With rVV10, we obtain for NbAsSe$_{5}$ [P2$_{1}$/m, #11] (remark: without LO-TO splitting) a highest-frequency Γ mode without LO–TO splitting of 282 cm-1.

With SevenNet-l3i5 (machine-learned potential), we obtain for CaAgF3 [R3c] (remark: without LO-TO splitting) a highest-frequency Γ mode without LO–TO splitting of 377 cm-1.